compound & case & theory & remark & reaction barrier referenced to the separately adsorbed reactants [eV] \\
\hline
the reaction IrF2* + H* → IrF* + HF* on Al/Ir-terminated IrAl(110) & - & optB88-vdW//rev-vdW-DF2 & the same calculation in rev-vdW-DF2 missed its lab check; the surface itself rearranges; a lower path, on which other bonds change too, may exist; only an estimate, as no saddle converged; further bonds break past the saddle & 1.29 \\
surface reaction CH$_2$CH* + O* ⟶ C$_2$H$_2$* + OH* on the Ir(211) slab & - & optB88-vdW//rev-vdW-DF2 & the same calculation in rev-vdW-DF2 missed its lab check & 1.98 \\
Ti(N(CH$_3$)$_2$)2Cl$_2$* + AlH$_3$* → Ti(N(CH$_3$)$_2$)2Cl* + AlH$_3$Cl* on the Al-terminated γ-TiAl(110) surface & - & optB88-vdW//rev-vdW-DF2 & the same calculation in rev-vdW-DF2 missed its lab check; further bonds break past the saddle & 0.88 \\
surface reaction CH$_3$CH* + O* ⟶ CH$_2$CH* + OH* on the Ru(0001) slab & - & RPBE//rev-vdW-DF2 & - & 1.51 \\
O*-assisted transformation of Rh(acac)3* into Rh(CH$_3$C(O)CHC(CH$_2$)O)(acac)2* and OH* on Rh(111) & acac: acetylacetonate & RPBE//rev-vdW-DF2 & the barrier may be too low, as DFT didn't follow the whole path & 0.99 \\
surface step BH$_3$* + F* → BH$_2$* + HF* on an Mo(110) slab carrying 10.7 preadsorbed F atoms per nm² & 1.12 nm² cell & rev-vdW-DF2 & this method missed its lab check on clean surfaces' barriers; the layer rearranges into a higher form than its reference, and a lower one may exist; the layer has a lower arrangement that the search missed & 1.72 \\
SiN(CH$_3$)$_2$* + H* → HN(CH$_3$)$_2$* + Si* step on the Si-terminated (112) facet of tetragonal MoSi$_2$ & - & RPBE//rev-vdW-DF2 & the saddle is only one stage's, and another may be higher; DFT didn't follow the whole path & 1.00 \\
reaction Ti(CH3CH(CH3)O)* + H* → Ti* + CH3CH(CH3)OH* on N/Ti-terminated TiN(100) & - & optB88-vdW//rev-vdW-DF2 & the same calculation in rev-vdW-DF2 missed its lab check; the saddle is only one stage's, and another may be higher; DFT didn't follow the whole path & 1.54 \\